| formula | symmetry | functional | remark | result |
|---|---|---|---|---|
| HfMo2 | Fd-3m | PBEsol | doubtful: the average over energy may be far from the value at the Fermi level itself, and can even change the other way | density of states N(E) averaged over approximately E_F ± 0.2 eV 0.523 states/eV per atom |
| HfMnNiRh | F-43m | LDA | - | density of states N(E) averaged over approximately E_F ± 0.2 eV 0.863 states/eV per atom; average Fermi velocity 3.517 10⁵ m/s; spin polarization ratio near the Fermi energy -17.11 %; largest single-site spin moment (m_max) 3.585 μ_B |